{"compound": "Zr6Sn2O", "space_group": "P4/mnc", "method": "r²SCAN", "energy of formation [eV per atom]": -0.93}
{"compound": "Ni5GaAs2", "space_group": "Immm", "method": "r²SCAN", "energy of formation [eV per atom]": -0.27}
{"compound": "BaCuBi", "space_group": "P63/mmc", "method": "r²SCAN+rVV10", "energy of formation [eV per atom]": -0.68}
{"compound": "ZnB2Se4", "space_group": "I-4", "method": "r²SCAN+rVV10", "energy of formation [eV per atom]": -0.34}
{"compound": "Gd7LuMo12O48", "space_group": "Cm", "method": "r²SCAN", "energy of formation [eV per atom]": -2.69}
{"compound": "Sm2Cu2Cd", "space_group": "P4/mbm", "method": "r²SCAN+rVV10", "energy of formation [eV per atom]": -0.29}
{"compound": "Hf2Pd3Zn", "space_group": "C2/m", "method": "r²SCAN", "energy of formation [eV per atom]": -0.65}
{"compound": "SrCa4O5", "space_group": "C2/m", "method": "HSE06", "energy of formation [eV per atom]": -2.93}